Computed values

unimolecular dissociation pathway GaF(NH₂)⁻ → NH₂⁻ + GaF in vacuum
functional: ωB97M-V//ωB97X-D3(BJ)
remark: not checked against measurements
dissociation energy at 0 K: 2.57 eV

antipolar orthorhombic Pbca ZrO₂ with a gadolinium cation fraction of 6.25% and a compensating oxygen-vacancy concentration of 1.56% of O sites, polar-phase (111) in-plane lattice, ε∥ = +1%, this phase in its lowest-energy epitaxial orientation, single quasirandom Zr₃₀Gd₂O₆₃ supercell
functional: DFT-LDA
remark: not checked against measurements
shortest edge of the pseudocubic cell: 5.037 Å
middle edge of the pseudocubic cell: 5.084 Å
longest edge of the pseudocubic cell: 5.236 Å

a-Al₂O₃ on a-InGaZn₄O₇, O atom (bonded to 2 Zn at 1.92 to 2.04 Å and 1 In at 2.04 Å; 6.6 Å into the amorphous InGaZn4O7 from the interface) in a stack
functional: r²SCAN ΔSCF on HSE06 geometries
remark: atoms' shifts narrowly missed their lab check; one small model of the interface
core-level O 1s binding-energy shift (relative to the mean line inside the amorphous InGaZn4O7): -0.34 eV

bare TiN(100), reaction [C4H7O]* + Mo(NtBu)2(NMe2)2 → NMe2* + [C4H7O]Mo(NtBu)2(NMe2)* (Mo(NtBu)2(NMe2)2 = bis(tert-butylimido)bis(dimethylamido)molybdenum) at a full inhibitor layer of butanal (bound by butanal → C4H7O* + ½ H2; 5.6 per nm²), less one molecule per cell,, 1.78 nm² cell, gas at 10 Pa
functional: transition-state theory on rev-vdW-DF2//r²SCAN+rVV10
remark: not checked against measurements; a product has no bond to the surface, and might desorb; an unconfirmed saddle; other bonds change too; with estimated vibrations
log10 of the net rate per site in s⁻¹, ignoring competing reactions (150 °C): -29.6
log10 of the net rate per site in s⁻¹, ignoring competing reactions (250 °C): -25.3
log10 of the net rate per site in s⁻¹, ignoring competing reactions (350 °C): -22.4

TaC (Fm-3m), H migration by the interstitial mechanism
functional: PBEsol on rescaled r²SCAN geometries
remark: not checked against measurements
migration barrier for diffusion in three dimensions (without zero-point energy): 0.27 eV
migration barrier for diffusion in three dimensions (with zero-point energy from r2SCAN): 0.14 eV

(2×1) Si(100) with H on every dimer atom, one each, etch step (*Si)Si(OH)3 + HF(g) → *SiH + SiF(OH)3(g) (HF breaking the last Si-Si back bond; once the site has reacted with 2 H2O), 1.18 nm^2 surface supercell
functional: transition-state theory on ωB97M-V//r²SCAN+rVV10
remark: r2SCAN+rVV10 missed its lab check on barriers
log10 of the rate of crossing the barrier in s⁻¹ (from the gas at 1 Torr, per free site, 25 °C): -16.5
log10 of the rate of crossing the barrier in s⁻¹ (from the gas at 1 Torr, per free site, 250 °C): -8.2
log10 of the rate of crossing the barrier in s⁻¹ (from the gas at 1 Torr, per free site, 600 °C): -3.8
log10 of the rate constant of crossing the barrier in s⁻¹ (from the adsorbed state, 25 °C): -13.0
log10 of the rate constant of crossing the barrier in s⁻¹ (from the adsorbed state, 250 °C): -2.0
log10 of the rate constant of crossing the barrier in s⁻¹ (from the adsorbed state, 600 °C): 3.9

the reaction SiH2OC(CF3)(CHC(CF3)(O))* → hfac* + SiH2* on Ir(111), hfac: hexafluoroacetylacetonate
functional: rev-vdW-DF2
remark: further bonds break past the saddle
O-Si distance in the transition state (breaking bond): 2.38 Å
magnitude of the transition state's imaginary frequency (rigid slab): 203 cm-1
net Bader charge on the adsorbate in the transition state: -0.13 e
zero-point correction to the forward barrier: -0.05 eV

Ir(CO) on the Si-terminated IrSi(011) surface (axes b < a < c)
functional: rev-vdW-DF2
net Bader charge on the adsorbate: -0.61 e
work function change on adsorption (one adsorbate per 1.57 nm²): 0.20 eV
highest harmonic wavenumber of the adsorbate: 1970 cm-1